crystal  case  theory  result
aluminum nitride  point defect Ir_Al, charge -2, spin 1, about C3v symmetry, nucleus: N with 4 Al at 1.87 to 1.92 Å, 3.44 Å from the atom with the most spin, mean of 6 alike  PBEsol on HSE06 geometries  isotropic ¹⁴N hfcc 0.77 MHz; ¹⁴N anisotropic hyperfine constant b (A∥ = a + 2b) 0.28 MHz; ¹⁴N NQCC -0.16 MHz; Voronoi spin population of the atom 0.011 electrons
gallium nitride  (Sc_Ga + Vac_Ga) complex, charge -2, spin 1/2, about C1 symmetry, nucleus: N with 4 Ga at 1.95 to 1.96 Å, 2.97 Å from the atom with the most spin, the lower in isotropic coupling's size of 2 such  hybrid DFT (HSE06)  isotropic ¹⁴N hfcc 4.76 MHz; ¹⁴N anisotropic hyperfine constant b (A∥ = a + 2b) 2.09 MHz; ¹⁴N NQCC 0.05 MHz; Voronoi spin population of the atom 0.036 electrons; PAW-sphere s spin population of the atom 0.002 electrons; p contribution to the site's PAW-sphere spin magnetisation 0.026 electrons
h-boron nitride  (Al_B + Be_B) complex, at the measured lattice, charge 0, spin 1/2, about C1 symmetry, nucleus: N with 1 B at 1.41 Å, 1 Be at 1.59 Å and 1 Al at 1.79 Å, with the most spin  hybrid DFT (HSE06)  isotropic ¹⁴N hfcc 20.3 MHz; ¹⁴N anisotropic hyperfine constant b (A∥ = a + 2b) 35.1 MHz; ¹⁴N NQCC 5.28 MHz; EFG asymmetry parameter η 0.23; Voronoi spin population of the atom 0.705 electrons; PAW-sphere s spin population of the atom 0.016 electrons
sinoite (disilicon dinitride oxide)  (C_N + N_O) complex, charge -1, spin 1/2, about C1 symmetry, nucleus: N with 2 Si at 1.62 Å, part of the defect, 2.76 Å from the atom with the most spin  DD-PBE0 on HSE06 geometries  isotropic ¹⁴N hfcc 27.6 MHz; ¹⁴N anisotropic hyperfine constant b (A∥ = a + 2b) 3.86 MHz; ¹⁴N NQCC 0.87 MHz; Voronoi spin population of the atom 0.079 electrons
beta-silicon nitride  point defect Bi_Si, charge -2, spin 1/2, about Cs symmetry, nucleus: N with 2 Si at 1.66 to 1.67 Å and 1 Bi at 2.39 Å, 2.39 Å from the atom with the most spin, mean of 2 alike  DD-PBE0 on HSE06 geometries  isotropic ¹⁴N hfcc 27.1 MHz; ¹⁴N anisotropic hyperfine constant b (A∥ = a + 2b) 4.30 MHz; ¹⁴N NQCC -1.92 MHz; Voronoi spin population of the atom 0.097 electrons